When the O self-interstitial in bixbyite Y₂O₃ (charge -1, spin 1/2, about C1 symmetry, nucleus: Y with 7 O at 2.25 to 2.46 Å, 2.46 Å from the atom with the most spin) is calculated with HSE06 hybrid DFT (remark: this charge is never the stable one; the isotropic part lacks core polarization), the ⁸⁹Y hyperfine A-tensor eigenvalue of smallest magnitude is 1.14 MHz, the intermediate-magnitude principal value of the ⁸⁹Y hyperfine tensor is 1.22 MHz and the ⁸⁹Y HFC principal value (largest in magnitude) is -3.66 MHz.